Computed values

Crystal	Case	Method	Remark	Result
oxygen vacancy in amorphous indium–gallium–zinc oxide (In:Ga:Zn atomic ratio 2:3:1)	simulation cell of 174 atoms, sample ID 5, Fermi level at the conduction band bottom, energies vs. ½O2	r2SCAN	a learned potential made the glass; not checked against measurements	lowest defect formation energy over all sites, charge state +2 1.96 eV; lowest defect formation energy over all sites, charge state 0 2.93 eV
oxygen vacancy in amorphous indium–gallium–zinc oxide (In:Ga:Zn atomic ratio 1:3:6)	simulation cell of 154 atoms, sample ID 2, Fermi level at the conduction band bottom, energies vs. ½O2	HISS	a learned potential made the glass; not checked against measurements; corrected for the glass's own relaxation	lowest defect formation energy over all sites, charge state +2 2.95 eV
interstitial H in amorphous InGaZnO4 of low density (5.53 g/cm³)	mean over samples, Fermi level at the conduction band minimum, against ½H2	DD-PBE0	a learned potential made the glass; not checked against measurements	lowest defect formation energy over all sites, charge state +1 -0.57 eV; E_form at the most stable site (q = -1, hydride only for q = -1) -0.02 eV
V_O in a-In-Ga-O (In:Ga = 2:1)	simulation cell of 180 atoms, sample ID 1, Fermi level at the conduction band bottom, energies vs. ½O2	HISS	a learned potential made the glass; not checked against measurements	lowest defect formation energy over all sites, charge state +2 2.65 eV; lowest defect formation energy over all sites, charge state 0 2.80 eV
an O vacancy in amorphous In-Zn oxide (In:Zn = 1:1)	162-atom sample no. 6, Fermi level at the conduction band minimum, against ½O2	HSE06 (relaxed in HSE06)	a learned potential made the glass; not checked against measurements	lowest defect formation energy over all sites, charge state +2 1.97 eV; lowest defect formation energy over all sites, charge state 0 2.31 eV
H at an interstitial site in amorphous Ga-Zn oxide (Ga:Zn = 5:1 at. ratio)	simulation cell of 174 atoms, sample ID 6, Fermi level at the conduction band bottom, energies vs. ½H2	HSE06 (relaxed in HSE06)	a learned potential made the glass; not checked against measurements	lowest defect formation energy over all sites, charge state +1 -0.80 eV; E_form at the most stable site (q = -1, hydride only for q = -1) 0.09 eV
an O vacancy in amorphous In-Zn oxide (In:Zn = 2:1)	mean over samples, Fermi level at the conduction band minimum, against ½O2	DD-PBE0	a learned potential made the glass; not checked against measurements	lowest defect formation energy over all sites, charge state +2 1.80 eV; lowest defect formation energy over all sites, charge state 0 2.31 eV
V_O in a-In-Ga-O (In:Ga = 3:1)	simulation cell of 180 atoms, sample ID 3, Fermi level at the conduction band bottom, energies vs. ½O2	DD-PBE0	a learned potential made the glass; not checked against measurements	lowest defect formation energy over all sites, charge state +2 2.32 eV; lowest defect formation energy over all sites, charge state 0 2.48 eV
oxygen vacancy in amorphous indium–gallium–zinc oxide (In:Ga:Zn atomic ratio 2:1:3)	simulation cell of 162 atoms, sample ID 4, Fermi level at the conduction band bottom, energies vs. ½O2	HSE06	a learned potential made the glass; not checked against measurements	lowest defect formation energy over all sites, charge state 0 2.45 eV
interstitial H in non-crystalline In2O3	simulation cell of 180 atoms, sample ID 2, Fermi level at the conduction band bottom, energies vs. ½H2	HSE06 (relaxed in HSE06)	a learned potential made the glass; not checked against measurements	lowest defect formation energy over all sites, charge state +1 -1.78 eV; E_form at the most stable site (q = -1, hydride only for q = -1) 1.07 eV
oxygen vacancy in amorphous indium–gallium–zinc oxide (In:Ga:Zn atomic ratio 3:2:1)	simulation cell of 174 atoms, sample ID 6, Fermi level at the conduction band bottom, energies vs. ½O2	HISS	a learned potential made the glass; not checked against measurements	lowest defect formation energy over all sites, charge state +2 2.82 eV; lowest defect formation energy over all sites, charge state 0 2.96 eV
an O vacancy in amorphous In-Ga-Zn oxide (In:Ga:Zn = 4:1:1)	174-atom sample no. 5, Fermi level at the conduction band minimum, against ½O2	HSE06 (relaxed in HSE06)	a learned potential made the glass; not checked against measurements; corrected for the glass's own relaxation	lowest defect formation energy over all sites, charge state +2 1.65 eV
oxygen vacancy in amorphous indium–gallium–zinc oxide (In:Ga:Zn atomic ratio 1:1:2)	simulation cell of 162 atoms, sample ID 2, Fermi level at the conduction band bottom, energies vs. ½O2	HISS	a learned potential made the glass; not checked against measurements	lowest defect formation energy over all sites, charge state +2 3.33 eV; lowest defect formation energy over all sites, charge state 0 2.96 eV
an O vacancy in amorphous Ga-Zn oxide (Ga:Zn = 1:2)	mean over samples, Fermi level at the conduction band minimum, against ½O2	DD-PBE0	a learned potential made the glass; not checked against measurements	lowest defect formation energy over all sites, charge state +2 4.15 eV; lowest defect formation energy over all sites, charge state 0 2.93 eV
oxygen vacancy in amorphous indium–gallium–zinc oxide (In:Ga:Zn atomic ratio 3:1:2)	simulation cell of 168 atoms, sample ID 3, Fermi level at the conduction band bottom, energies vs. ½O2	DD-PBE0	a learned potential made the glass; not checked against measurements	lowest defect formation energy over all sites, charge state +2 2.52 eV; lowest defect formation energy over all sites, charge state 0 2.46 eV
oxygen vacancy in amorphous indium–gallium–zinc oxide (In:Ga:Zn atomic ratio 1:1:4)	simulation cell of 156 atoms, sample ID 6, Fermi level at the conduction band bottom, energies vs. ½O2	HSE06 (relaxed in HSE06)	a learned potential made the glass; not checked against measurements	lowest defect formation energy over all sites, charge state +2 2.17 eV; lowest defect formation energy over all sites, charge state 0 2.76 eV